First-principles data

At the HSE06 + Boltzmann transport with a constant relaxation time level, hexagonal CuLaSi [P6$_{3}$/mmc] (crystal structure from r2SCAN) (remark: the same calculation in r2SCAN missed its lab check on Hall coefficients for a constant mean free path; the mean Hall coefficient's sign depends on the scattering that is assumed; so anisotropic that a polycrystal's value can lie far from the mean) shows an ordinary Hall coefficient R$_{0}$ at 295 K in a weak field parallel to a (negative for electron-like carriers) of 12.6 ×10⁻¹⁰ m³/C, a low-field ordinary Hall coefficient R$_{H}$ at 295 K for B ∥ c of 21.1 ×10⁻¹⁰ m³/C and an ordinary Hall coefficient R$_{0}$ in the weak-field limit at 295 K, averaged over directions (negative for electron-like carriers) of 15.4 ×10⁻¹⁰ m³/C. According to PBEsol + Boltzmann transport with a constant relaxation time, hexagonal In$_{9}$KNi$_{2}$ [P6/mmm] (crystal structure from r2SCAN) (remark: the same calculation in r2SCAN missed its lab check on Hall coefficients for a constant mean free path; a component's sign depends on the scattering that is assumed) has an ordinary Hall coefficient R$_{0}$ at 295 K in a weak field parallel to a (negative for electron-like carriers) of 4.13 ×10⁻¹⁰ m³/C, a low-field ordinary Hall coefficient R$_{H}$ at 295 K for B ∥ c of 8.54 ×10⁻¹⁰ m³/C and an ordinary Hall coefficient R$_{0}$ in the weak-field limit at 295 K, averaged over directions (negative for electron-like carriers) of 5.60 ×10⁻¹⁰ m³/C. At the HSE06 + Boltzmann transport with a constant mean free path level, monoclinic BrCY [C2/m] (r2SCAN-relaxed structure, b < a < c) (remark: the same calculation in r2SCAN missed its lab check; without dispersion, so weakly bound layers or chains may lie too far apart; so anisotropic that a polycrystal's value can lie far from the mean; numerically unsure, as it hardly conducts in one direction) shows an ordinary Hall coefficient R$_{0}$ in the weak-field limit at 295 K, averaged over directions (negative for electron-like carriers) of -5.89 ×10⁻¹⁰ m³/C. At the r2SCAN + Boltzmann transport with a constant relaxation time level, orthorhombic PdSe$_{2}$Tl$_{2}$ [Pbam] (relaxed using the r2SCAN functional, c the shortest axis and b the longest) (remark: this method missed its lab check on Hall coefficients for a constant mean free path; without dispersion, so weakly bound layers or chains may lie too far apart; its Fermi surface is small, so slight doping could change this greatly; it has a gap, or nearly one, in some functional, so may be no metal; so anisotropic that a polycrystal's value can lie far from the mean) shows an ordinary Hall coefficient R$_{0}$ at 295 K in a weak field parallel to a (negative for electron-like carriers) of -441 ×10⁻¹⁰ m³/C, an ordinary R$_{H}$ (B ∥ b, B → 0, 295 K) of -1750 ×10⁻¹⁰ m³/C, a low-field ordinary Hall coefficient R$_{H}$ at 295 K for B ∥ c of -386 ×10⁻¹⁰ m³/C and an ordinary Hall coefficient R$_{0}$ in the weak-field limit at 295 K, averaged over directions (negative for electron-like carriers) of -860 ×10⁻¹⁰ m³/C. According to r2SCAN with spin–orbit coupling + Boltzmann transport with a constant mean free path, monoclinic Bi$_{4}$I [C2/m] (r2SCAN-relaxed structure, b < c < a) (remark: the same calculation in r2SCAN missed its lab check; without dispersion, so weakly bound layers or chains may lie too far apart; the mean Hall coefficient's sign depends on the scattering that is assumed; so anisotropic that a polycrystal's value can lie far from the mean) has an ordinary Hall coefficient R$_{0}$ in the weak-field limit at 295 K, averaged over directions (negative for electron-like carriers) of 22.7 ×10⁻¹⁰ m³/C. According to r2SCAN + Boltzmann transport with a constant mean free path, tetragonal CuPSiZr [P4/nmm] (crystal structure from r2SCAN) (remark: this method missed its lab check; a component's sign depends on the scattering that is assumed; the bands' parts of the mean Hall coefficient nearly cancel, so unequal scattering could change even its sign; so anisotropic that a polycrystal's value can lie far from the mean) has an ordinary Hall coefficient R$_{0}$ at 295 K in a weak field parallel to a (negative for electron-like carriers) of -12.1 ×10⁻¹⁰ m³/C, a low-field ordinary Hall coefficient R$_{H}$ at 295 K for B ∥ c of -0.742 ×10⁻¹⁰ m³/C and an ordinary Hall coefficient R$_{0}$ in the weak-field limit at 295 K, averaged over directions (negative for electron-like carriers) of -8.32 ×10⁻¹⁰ m³/C. According to r2SCAN + Boltzmann transport with a constant mean free path, tetragonal CoIn$_{5}$Y [P4/mmm] (crystal structure from r2SCAN) (remark: this method missed its lab check; the bands' parts of the mean Hall coefficient nearly cancel, so unequal scattering could change even its sign) has an ordinary Hall coefficient R$_{0}$ at 295 K in a weak field parallel to a (negative for electron-like carriers) of 2.89 ×10⁻¹⁰ m³/C, a low-field ordinary Hall coefficient R$_{H}$ at 295 K for B ∥ c of -3.02 ×10⁻¹⁰ m³/C and an ordinary Hall coefficient R$_{0}$ in the weak-field limit at 295 K, averaged over directions (negative for electron-like carriers) of 0.918 ×10⁻¹⁰ m³/C. At the LAK + Boltzmann transport with a constant relaxation time level, ZrCoP [Pnma] (r2SCAN structure, axes b < a < c) (remark: the same calculation in r2SCAN missed its lab check on Hall coefficients for a constant mean free path) shows an ordinary Hall coefficient R$_{0}$ at 295 K in a weak field parallel to a (negative for electron-like carriers) of -177 ×10⁻¹⁰ m³/C, an ordinary R$_{H}$ (B ∥ b, B → 0, 295 K) of 12.6 ×10⁻¹⁰ m³/C, a low-field ordinary Hall coefficient R$_{H}$ at 295 K for B ∥ c of 100 ×10⁻¹⁰ m³/C and an ordinary Hall coefficient R$_{0}$ in the weak-field limit at 295 K, averaged over directions (negative for electron-like carriers) of -21.4 ×10⁻¹⁰ m³/C. According to HSE06 + Boltzmann transport with a constant relaxation time, MnP-type PdSi [Pnma] (r2SCAN-relaxed structure, b < a < c) (remark: the same calculation in r2SCAN missed its lab check on Hall coefficients for a constant mean free path) has an ordinary Hall coefficient R$_{0}$ at 295 K in a weak field parallel to a (negative for electron-like carriers) of 0.197 ×10⁻¹⁰ m³/C, an ordinary R$_{H}$ (B ∥ b, B → 0, 295 K) of -3.00 ×10⁻¹⁰ m³/C, a low-field ordinary Hall coefficient R$_{H}$ at 295 K for B ∥ c of 0.413 ×10⁻¹⁰ m³/C and an ordinary Hall coefficient R$_{0}$ in the weak-field limit at 295 K, averaged over directions (negative for electron-like carriers) of -0.797 ×10⁻¹⁰ m³/C. According to PBEsol + Boltzmann transport with a constant mean free path, orthorhombic CuNi$_{2}$Ti [Pmmn] (r²SCAN meta-GGA geometry, axes labelled b, c, a from longest to shortest) (remark: the same calculation in r2SCAN missed its lab check; so anisotropic that a polycrystal's value can lie far from the mean) has an ordinary Hall coefficient R$_{0}$ at 295 K in a weak field parallel to a (negative for electron-like carriers) of 2.02 ×10⁻¹⁰ m³/C, an ordinary R$_{H}$ (B ∥ b, B → 0, 295 K) of -0.224 ×10⁻¹⁰ m³/C, a low-field ordinary Hall coefficient R$_{H}$ at 295 K for B ∥ c of 0.745 ×10⁻¹⁰ m³/C and an ordinary Hall coefficient R$_{0}$ in the weak-field limit at 295 K, averaged over directions (negative for electron-like carriers) of 0.847 ×10⁻¹⁰ m³/C. According to HSE06 + Boltzmann transport with a constant relaxation time, rhombohedral Lu$_{3}$Pd$_{4}$ [R$\bar{3}$] (crystal structure from r2SCAN) (remark: the same calculation in r2SCAN missed its lab check on Hall coefficients for a constant mean free path; the mean Hall coefficient's sign depends on the scattering that is assumed) has an ordinary Hall coefficient R$_{0}$ at 295 K in a weak field parallel to a (negative for electron-like carriers) of -1.16 ×10⁻¹⁰ m³/C, a low-field ordinary Hall coefficient R$_{H}$ at 295 K for B ∥ c of -1.69 ×10⁻¹⁰ m³/C and an ordinary Hall coefficient R$_{0}$ in the weak-field limit at 295 K, averaged over directions (negative for electron-like carriers) of -1.34 ×10⁻¹⁰ m³/C. According to HSE06 + Boltzmann transport with a constant mean free path, tetragonal LaNiOP [P4/nmm] (crystal structure from r2SCAN) (remark: the same calculation in r2SCAN missed its lab check; a component's sign depends on the scattering that is assumed; so anisotropic that a polycrystal's value can lie far from the mean; numerically unsure, as it hardly conducts in one direction) has an ordinary Hall coefficient R$_{0}$ at 295 K in a weak field parallel to a (negative for electron-like carriers) of -0.422 ×10⁻¹⁰ m³/C, a low-field ordinary Hall coefficient R$_{H}$ at 295 K for B ∥ c of -1.05 ×10⁻¹⁰ m³/C and an ordinary Hall coefficient R$_{0}$ in the weak-field limit at 295 K, averaged over directions (negative for electron-like carriers) of -0.631 ×10⁻¹⁰ m³/C. According to r2SCAN with spin–orbit coupling + Boltzmann transport with a constant relaxation time, monoclinic As$_{3}$Ba [C2/m] (crystal structure from r²SCAN, lattice constants ordered c < b < a) (remark: the same calculation in r2SCAN missed its lab check on Hall coefficients for a constant mean free path; without dispersion, so weakly bound layers or chains may lie too far apart; its Fermi surface is small, so slight doping could change this greatly; it has a gap, or nearly one, in some functional, so may be no metal; so anisotropic that a polycrystal's value can lie far from the mean) has an ordinary Hall coefficient R$_{0}$ in the weak-field limit at 295 K, averaged over directions (negative for electron-like carriers) of -345 ×10⁻¹⁰ m³/C. According to r2SCAN with spin–orbit coupling + Boltzmann transport with a constant mean free path, BaPtSi3 [I4mm] (r2SCAN structure) (remark: the same calculation in r2SCAN missed its lab check) has an ordinary Hall coefficient R$_{0}$ at 295 K in a weak field parallel to a (negative for electron-like carriers) of 0.746 ×10⁻¹⁰ m³/C, a low-field ordinary Hall coefficient R$_{H}$ at 295 K for B ∥ c of 3.45 ×10⁻¹⁰ m³/C and an ordinary Hall coefficient R$_{0}$ in the weak-field limit at 295 K, averaged over directions (negative for electron-like carriers) of 1.65 ×10⁻¹⁰ m³/C. According to LAK + Boltzmann transport with a constant relaxation time, hexagonal Lu$_{5}$NiPb$_{3}$ [P6$_{3}$/mcm] (crystal structure from r2SCAN) (remark: the same calculation in r2SCAN missed its lab check on Hall coefficients for a constant mean free path) has an ordinary Hall coefficient R$_{0}$ at 295 K in a weak field parallel to a (negative for electron-like carriers) of -3.81 ×10⁻¹⁰ m³/C, a low-field ordinary Hall coefficient R$_{H}$ at 295 K for B ∥ c of -4.74 ×10⁻¹⁰ m³/C and an ordinary Hall coefficient R$_{0}$ in the weak-field limit at 295 K, averaged over directions (negative for electron-like carriers) of -4.12 ×10⁻¹⁰ m³/C. At the PBEsol + Boltzmann transport with a constant relaxation time level, In2Bi [P63/mmc] (r2SCAN structure) (remark: the same calculation in r2SCAN missed its lab check on Hall coefficients for a constant mean free path; without dispersion, so weakly bound layers or chains may lie too far apart; a component's sign depends on the scattering that is assumed) shows an ordinary Hall coefficient R$_{0}$ at 295 K in a weak field parallel to a (negative for electron-like carriers) of -3.83 ×10⁻¹⁰ m³/C, a low-field ordinary Hall coefficient R$_{H}$ at 295 K for B ∥ c of 0.130 ×10⁻¹⁰ m³/C and an ordinary Hall coefficient R$_{0}$ in the weak-field limit at 295 K, averaged over directions (negative for electron-like carriers) of -2.51 ×10⁻¹⁰ m³/C. At the LAK + Boltzmann transport with a constant relaxation time level, orthorhombic C$_{2}$LaNi [Amm2] (relaxed using the r2SCAN functional, a the shortest axis and c the longest) (remark: the same calculation in r2SCAN missed its lab check on Hall coefficients for a constant mean free path; a component's sign depends on the scattering that is assumed; so anisotropic that a polycrystal's value can lie far from the mean) shows an ordinary Hall coefficient R$_{0}$ at 295 K in a weak field parallel to a (negative for electron-like carriers) of 5.46 ×10⁻¹⁰ m³/C, an ordinary R$_{H}$ (B ∥ b, B → 0, 295 K) of -0.470 ×10⁻¹⁰ m³/C, a low-field ordinary Hall coefficient R$_{H}$ at 295 K for B ∥ c of -0.637 ×10⁻¹⁰ m³/C and an ordinary Hall coefficient R$_{0}$ in the weak-field limit at 295 K, averaged over directions (negative for electron-like carriers) of 1.45 ×10⁻¹⁰ m³/C. At the PBEsol + Boltzmann transport with electron-phonon scattering level, L21 Cu$_{2}$InSc (remark: the same calculation in r2SCAN missed its lab check on Hall coefficients for a constant mean free path; may not be converged) shows an ordinary low-field Hall coefficient R$_{H}$ at 295 K (negative for electrons) of 0.416 ×10⁻¹⁰ m³/C and a phonon-limited Hall mobility μ$_{H}$ at 295 K of 3.0 cm²/Vs. At the LAK + Boltzmann transport with a constant mean free path level, B2 AuCd [Pm$\bar{3}$m] (crystal structure from r2SCAN) (remark: the same calculation in r2SCAN missed its lab check; the lattice has imaginary phonons at 295 K in one or more functionals; the mean Hall coefficient's sign depends on the scattering that is assumed) shows an ordinary low-field Hall coefficient R$_{H}$ at 295 K (negative for electrons) of 0.397 ×10⁻¹⁰ m³/C. At the r2SCAN + Boltzmann transport with a constant relaxation time level, orthorhombic IrY$_{3}$ [Pnma] (relaxed using the r2SCAN functional, c the shortest axis and b the longest) (remark: this method missed its lab check on Hall coefficients for a constant mean free path; a component's sign depends on the scattering that is assumed) shows an ordinary Hall coefficient R$_{0}$ at 295 K in a weak field parallel to a (negative for electron-like carriers) of 17.4 ×10⁻¹⁰ m³/C, an ordinary R$_{H}$ (B ∥ b, B → 0, 295 K) of -0.335 ×10⁻¹⁰ m³/C, a low-field ordinary Hall coefficient R$_{H}$ at 295 K for B ∥ c of 13.1 ×10⁻¹⁰ m³/C and an ordinary Hall coefficient R$_{0}$ in the weak-field limit at 295 K, averaged over directions (negative for electron-like carriers) of 10.1 ×10⁻¹⁰ m³/C. According to LAK + Boltzmann transport with a constant relaxation time, B2 LuZn (crystal structure from r2SCAN) (remark: the same calculation in r2SCAN missed its lab check on Hall coefficients for a constant mean free path; the mean Hall coefficient's sign depends on the scattering that is assumed) has an ordinary low-field Hall coefficient R$_{H}$ at 295 K (negative for electrons) of 0.821 ×10⁻¹⁰ m³/C. At the r2SCAN with spin–orbit coupling + Boltzmann transport with a constant mean free path level, C16 RhZr$_{2}$ (crystal structure from r2SCAN) (remark: the same calculation in r2SCAN missed its lab check; the lattice has imaginary phonons at 295 K in one or more functionals) shows an ordinary Hall coefficient R$_{0}$ at 295 K in a weak field parallel to a (negative for electron-like carriers) of 1.04 ×10⁻¹⁰ m³/C, a low-field ordinary Hall coefficient R$_{H}$ at 295 K for B ∥ c of -1.42 ×10⁻¹⁰ m³/C and an ordinary Hall coefficient R$_{0}$ in the weak-field limit at 295 K, averaged over directions (negative for electron-like carriers) of 0.221 ×10⁻¹⁰ m³/C. At the LAK + Boltzmann transport with a constant relaxation time level, hexagonal AlLuNi [P$\bar{6}$2m] (crystal structure from r2SCAN) (remark: the same calculation in r2SCAN missed its lab check on Hall coefficients for a constant mean free path; a component's sign depends on the scattering that is assumed; so anisotropic that a polycrystal's value can lie far from the mean) shows an ordinary Hall coefficient R$_{0}$ at 295 K in a weak field parallel to a (negative for electron-like carriers) of 2.01 ×10⁻¹⁰ m³/C, a low-field ordinary Hall coefficient R$_{H}$ at 295 K for B ∥ c of 0.057 ×10⁻¹⁰ m³/C and an ordinary Hall coefficient R$_{0}$ in the weak-field limit at 295 K, averaged over directions (negative for electron-like carriers) of 1.36 ×10⁻¹⁰ m³/C. According to HSE06 + Boltzmann transport with a constant relaxation time, Ti3Rh2In3 [P-62m] (r2SCAN structure) (remark: the same calculation in r2SCAN missed its lab check on Hall coefficients for a constant mean free path; a component's sign depends on the scattering that is assumed; so anisotropic that a polycrystal's value can lie far from the mean) has an ordinary Hall coefficient R$_{0}$ at 295 K in a weak field parallel to a (negative for electron-like carriers) of 4.97 ×10⁻¹⁰ m³/C, a low-field ordinary Hall coefficient R$_{H}$ at 295 K for B ∥ c of -15.3 ×10⁻¹⁰ m³/C and an ordinary Hall coefficient R$_{0}$ in the weak-field limit at 295 K, averaged over directions (negative for electron-like carriers) of -1.79 ×10⁻¹⁰ m³/C. At the r2SCAN with spin–orbit coupling + Boltzmann transport with a constant mean free path level, L12 PbPd$_{3}$ (crystal structure from r2SCAN) (remark: the same calculation in r2SCAN missed its lab check) shows an ordinary low-field Hall coefficient R$_{H}$ at 295 K (negative for electrons) of 81.8 ×10⁻¹⁰ m³/C. According to HSE06 + Boltzmann transport with a constant mean free path, Nb3Ir [Pm-3n] (r2SCAN structure) (remark: the same calculation in r2SCAN missed its lab check; the mean Hall coefficient's sign depends on the scattering that is assumed) has an ordinary low-field Hall coefficient R$_{H}$ at 295 K (negative for electrons) of 0.821 ×10⁻¹⁰ m³/C. According to PBEsol + Boltzmann transport with a constant relaxation time, trigonal OTi$_{3}$ [P$\bar{3}$1c] (crystal structure from r2SCAN) (remark: the same calculation in r2SCAN missed its lab check on Hall coefficients for a constant mean free path; the mean Hall coefficient's sign depends on the scattering that is assumed; so anisotropic that a polycrystal's value can lie far from the mean) has an ordinary Hall coefficient R$_{0}$ at 295 K in a weak field parallel to a (negative for electron-like carriers) of -8.66 ×10⁻¹⁰ m³/C, a low-field ordinary Hall coefficient R$_{H}$ at 295 K for B ∥ c of 10.2 ×10⁻¹⁰ m³/C and an ordinary Hall coefficient R$_{0}$ in the weak-field limit at 295 K, averaged over directions (negative for electron-like carriers) of -2.38 ×10⁻¹⁰ m³/C. According to r2SCAN + Boltzmann transport with a constant mean free path, cubic Bi$_{4}$La$_{3}$Pt$_{3}$ [I$\bar{4}$3d] (crystal structure from r2SCAN) (remark: this method missed its lab check; without dispersion, so weakly bound layers or chains may lie too far apart) has an ordinary low-field Hall coefficient R$_{H}$ at 295 K (negative for electrons) of -6.31 ×10⁻¹⁰ m³/C. According to PBEsol + Boltzmann transport with a constant relaxation time, La2CCl [R-3m] (r2SCAN structure) (remark: the same calculation in r2SCAN missed its lab check on Hall coefficients for a constant mean free path; so anisotropic that a polycrystal's value can lie far from the mean) has an ordinary Hall coefficient R$_{0}$ at 295 K in a weak field parallel to a (negative for electron-like carriers) of -5.32 ×10⁻¹⁰ m³/C, a low-field ordinary Hall coefficient R$_{H}$ at 295 K for B ∥ c of -4.39 ×10⁻¹⁰ m³/C and an ordinary Hall coefficient R$_{0}$ in the weak-field limit at 295 K, averaged over directions (negative for electron-like carriers) of -5.01 ×10⁻¹⁰ m³/C. At the HSE06 + Boltzmann transport with a constant relaxation time level, cubic BaPPt [P2$_{1}$3] (crystal structure from r2SCAN) (remark: the same calculation in r2SCAN missed its lab check on Hall coefficients for a constant mean free path; the mean Hall coefficient's sign depends on the scattering that is assumed) shows an ordinary low-field Hall coefficient R$_{H}$ at 295 K (negative for electrons) of -6.03 ×10⁻¹⁰ m³/C. According to r2SCAN with spin–orbit coupling + Boltzmann transport with a constant mean free path, hexagonal TaZn$_{2}$ [P6$_{3}$/mmc] (crystal structure from r2SCAN) (remark: the same calculation in r2SCAN missed its lab check; the mean Hall coefficient's sign depends on the scattering that is assumed) has an ordinary Hall coefficient R$_{0}$ at 295 K in a weak field parallel to a (negative for electron-like carriers) of 6.81 ×10⁻¹⁰ m³/C, a low-field ordinary Hall coefficient R$_{H}$ at 295 K for B ∥ c of -4.17 ×10⁻¹⁰ m³/C and an ordinary Hall coefficient R$_{0}$ in the weak-field limit at 295 K, averaged over directions (negative for electron-like carriers) of 3.15 ×10⁻¹⁰ m³/C. At the LAK + Boltzmann transport with a constant relaxation time level, hexagonal Hg$_{2}$Na [P6/mmm] (crystal structure from r2SCAN) (remark: the same calculation in r2SCAN missed its lab check on Hall coefficients for a constant mean free path; the lattice has imaginary phonons at 295 K in one or more functionals; a component's sign depends on the scattering that is assumed) shows an ordinary Hall coefficient R$_{0}$ at 295 K in a weak field parallel to a (negative for electron-like carriers) of -0.933 ×10⁻¹⁰ m³/C, a low-field ordinary Hall coefficient R$_{H}$ at 295 K for B ∥ c of -0.910 ×10⁻¹⁰ m³/C and an ordinary Hall coefficient R$_{0}$ in the weak-field limit at 295 K, averaged over directions (negative for electron-like carriers) of -0.925 ×10⁻¹⁰ m³/C.